DFT results

crystal & space group & case & functional & result \\
\hline
rutile vanadium(IV) oxide & P4₂/mnm & - & DFT-PBEsol & electronic density of states near the Fermi level (within about 0.2 eV) 0.523 states/eV per atom; spin polarization near the Fermi level 93.26 %; maximum spin magnetic moment on a single atom 1.047 μB \\
tetragonal NbNiAl₂ (100) surface & I4̄m2 & t_film = 7.5 Å & DFT-PBEsol & surface energy γ 2.0 J/m2 \\